First-principles data

Compound; Symmetry; System; Functional; Calculated smallest direct gap [eV]
BaTlSb; P63mc, no. 186; (10-10) facet, film thickness 8.4 Å; HISS; 0.747
ordered Sr0.5Ca0.5Te2; P4/nbm, no. 125; (100) facet, film thickness 13.7 Å; r2SCAN; 1.280